Simulation summary

compound	case	method	remark	Se 3d core-level binding energy shift relative to substitutional Se on the Si site in charge state 0 [eV]	core-hole screening contribution to the Se 3d binding-energy shift with respect to substitutional Se_Si with charge 0 [eV]
diamond cubic silicon	complex of a substitutional Se impurity and a substitutional Sb impurity, charge +1, atom: Se with 3 Si at 2.40 Å, part of the defect	r²SCAN ΔSCF	such values missed their lab check, which had only other elements; one k-point can split like atoms by about 0.3 eV; less sure, as charge may have moved towards the hole	0.06	0.15